First-principles data

r2SCAN+rVV10 predicts that MeOH adsorbed on Si(100)-(2×1), with one NH2 and one H on each dimer, and every NH2 on the same side of the row (non-dissociative adsorption, θ = 0.85 nm⁻²) (remark: not checked against measurements) has an adsorption energy (negative if bound) of -0.60 eV.
DFT-r2SCAN predicts that the Sn–N complex (Sn_In–N_O) in IGZO (space group P2/m) (Ga and Zn arranged in rows, 0 charge state, on the O site bonded to 1 Ga at 1.94 Å and 3 In at 2.21–2.23 Å and the In site bonded to 6 O at 2.17–2.23 Å) has a Bader charge of O (one atom 3.4 Å from the defect's centre) of -1.31 e, a Bader charge of In (mean over 2 atoms 3.5 Å from the defect's centre) of 1.94 e, a Bader charge of O (mean over 2 atoms 3.7 Å from the defect's centre) of -1.30 e, a Bader charge of In (mean over 2 atoms 4.2 Å from the defect's centre) of 1.94 e and a Bader charge of O (one atom 4.8 Å from the defect's centre) of -1.30 e.
r2SCAN+rVV10 predicts that a lone Br atom on a substrate-free monolayer of hexagonal BN with one vacant N site (at the permeation transition state, relaxed defect with two inequivalent sides, one labeled upper) has a net spin moment of 2 μB.
ωB97M-V//ωB97X-D3(BJ) gives gaseous Co(SiCl3)(CO)4 (name: tetracarbonyl(trichlorosilyl)cobalt) a Si 3p share of the extra electron's orbital in the relaxed anion of 4 %, a share of the extra electron's orbital in the relaxed anion that lies outside the free atoms' occupied shells of 4 % and a root-mean-square radius of the extra electron's orbital in the relaxed anion of 2.1 Å.
transition-state theory with Eckart tunneling on PBE0-D3(BJ)//ωB97X-D3(BJ) gives the gas-phase ligand exchange SiH3N(CH3)2 + AlH(CH3)2 → SiH4 + Al(N(CH3)2)(CH3)2 (remark: not checked against measurements; overstated, as the saddle lies below the reactants) a log10 of the rate constant in cm³ molecule⁻¹ s⁻¹ (100 °C, high-pressure limit) of -9.6, a log10 of the rate constant in cm³ molecule⁻¹ s⁻¹ (200 °C, high-pressure limit) of -10.6, a log10 of the rate constant in cm³ molecule⁻¹ s⁻¹ (300 °C, high-pressure limit) of -11.4 and a log10 of the rate constant in cm³ molecule⁻¹ s⁻¹ (400 °C, high-pressure limit) of -12.0.
LAK predicts that the Al_Ti defect in a TiN(111)/orthorhombic Hf0.5Zr0.5O2/TiN(111) capacitor (on a site coordinated to 3 N + 1 O + 1 Zr in the electrode plane adjoining interface 1, at an areal concentration of 6.3×10¹³ cm⁻²) (remark: one site in one model; includes another atom's leaving its site; the oxide holds a little charge at the Fermi level; only its sign was checked against measurements) has a shift of the electron barrier (positive if the effective work function rises) of 0.04 eV.
r2SCAN on r2SCAN+rVV10 geometries gives a surface Ru atom (bonded to 6 Al and 4 Ru, and to 2 C of the adsorbate; 0.1 Å above the adsorbate-free surface's top heavy atom; one of 2 alike) beside intact adsorbed pyrrole on bare RuAl(110) (coverage 1.00 per nm²) a Bader charge of Ru (ground state) of -1.45 e and a Bader charge of Ru (with the core hole, counting its charge) of -1.36 e.
HSE06 band edges on the r2SCAN+rVV10 line-up gives a shorted capacitor of wurtzite AlN (0001) between W(110) electrodes (6 cation planes thick, bcc W strained to fit the film, abrupt single-domain model) (remark: this method missed its lab check; the film is so thin that its interfaces distort its middle) an electron barrier (interface that the polarization points away from) of 2.18 eV, an electron barrier (interface that the polarization points toward) of 3.06 eV, a hole barrier (interface that the polarization points away from) of 3.52 eV and a hole barrier (interface that the polarization points toward) of 2.64 eV.